At the DFT-r2SCAN level, tetragonal HoFe₂B₂ (I4/mmm) shows a Fermi-level density of states of 0.29 per eV per atom.
According to r2SCAN+U+rVV10, orthorhombic Tl₂AgMnBr₅ (Cmc2₁) has a net magnetization of 0.00 μB per atom.